Calculated properties

Crystal & Space group & Case & Theory & Remark & Result \\
\hline
HfZrGe2O8 & I-4 & -1% biaxial strain in the (001) plane & DFT-PBEsol & doubtful & hole mass (harmonic mean over directions) 1.393 m_e \\
Bi4O4Cl3Br & Amm2 & +1.5% biaxial strain in the (001) plane & vdW-DF2 & doubtful & hole mass (harmonic mean over directions) 3.027 m_e \\
Na2PtO2 & Immm & +1.2% biaxial strain in the (001) plane & DFT-PBE & doubtful & hole mass (harmonic mean over directions) 2.424 m_e \\
InGa5Te6 & - & nanosheet, +2.4% biaxial strain in its plane & DFT-r2SCAN & - & hole mass (harmonic mean over directions) 0.509 m_e; energy relative to the unstrained cell 7.710 meV/atom; mean in-plane stress, positive in tension 1.271 N/m \\
β-trisilicon tetranitride & - & +1.5% biaxial strain in the (0001) plane & DFT-PBE & - & hole mass (harmonic mean over directions) 1.134 m_e; energy relative to the unstrained cell 7.776 meV/atom; mean in-plane stress, positive in tension 7.862 GPa \\
ordered W0.75Mo0.25Se2 & Pmm2 & +0.8% uniaxial strain along [100] & rev-vdW-DF2 & - & hole mass (harmonic mean over directions) 0.916 m_e; energy relative to the unstrained cell 0.642 meV/atom; uniaxial stress, positive in tension 1.342 GPa \\
ZnSn5O6 & P4mm & - & DFT (LDA) & - & hole mass (harmonic mean over directions) 1.395 m_e \\
Ge3Hf3N8 & Pm & - & optB88-vdW & doubtful & hole mass (harmonic mean over directions) 1.417 m_e \\
ordered LuIn0.5Ga0.5O3 & R3 & - & DFT-r2SCAN & doubtful & hole mass (harmonic mean over directions) 3.050 m_e \\
cadmium zirconate (CdZrO3) & R3c & - & AM05 & - & hole mass (harmonic mean over directions) 2.244 m_e \\
Sr3O2S & P-3m1 & - & DFT-PBEsol & - & hole mass (harmonic mean over directions) 0.728 m_e \\
indium tribromide (InBr3) & R-3c & - & PBEsol+D3(BJ) & - & hole mass (harmonic mean over directions) 0.630 m_e \\
LaAgO2 & R-3m & - & DFT-PBE & doubtful & hole mass (harmonic mean over directions) 2.304 m_e \\
ordered Cd0.5Zn0.5SnO3 & R3 & -2.4% biaxial strain in the (0001) plane, other dimensions held & DFT (LDA) & - & hole mass (harmonic mean over directions) 2.259 m_e \\
SiCN2H5BrCl2 & Pmm2 & - & rev-vdW-DF2 & - & hole mass (harmonic mean over directions) 0.243 m_e \\
ordered Sn0.2Si0.8C & I-4m2 & +1.8% shear strain between [100] and [001] & DFT-PBE & doubtful & hole mass (harmonic mean over directions) 0.530 m_e \\
ordered Cd0.5Zn0.5Se0.5Te0.5 & Pm & -2% biaxial strain in the (001) plane & DFT-PBE & - & hole mass (harmonic mean over directions) 0.193 m_e; energy relative to the unstrained cell 5.752 meV/atom; mean in-plane stress, positive in tension -1.483 GPa \\
Mg2TiSiO6 & R3 & - & DFT-PBE & - & hole mass (harmonic mean over directions) 1.688 m_e; shear modulus (Hill average) 95.07 GPa; Young's modulus (Hill average) 241.2 GPa; elastic constant C11 353.5 GPa; elastic constant C12 142.6 GPa \\
ordered K0.5Li0.5NbO3 & C2 & +2.4% biaxial strain in the (001) plane & DFT-PBEsol & doubtful & hole mass (harmonic mean over directions) 1.918 m_e \\
LaYAl2O6 & I-42m & -1.6% uniaxial strain along [100] & DFT-PBEsol & - & hole mass (harmonic mean over directions) 0.978 m_e; energy relative to the unstrained cell 2.649 meV/atom; uniaxial stress, positive in tension -5.137 GPa \\
GaInO3 & Cm & - & DFT (LDA) & doubtful & hole mass (harmonic mean over directions) 1.989 m_e \\
BVO4 & I-4 & -0.8% uniaxial strain along [110] & DFT-PBEsol & - & hole mass (harmonic mean over directions) 2.190 m_e; energy relative to the unstrained cell 0.384 meV/atom; uniaxial stress, positive in tension -0.379 GPa \\
PbCd2F6 & I4/mmm & - & DFT-PBEsol & - & hole mass (harmonic mean over directions) 3.803 m_e \\
cubic BaTiO3 & Pm-3m & - & GLLB-SC & doubtful & hole mass (harmonic mean over directions) 1.349 m_e \\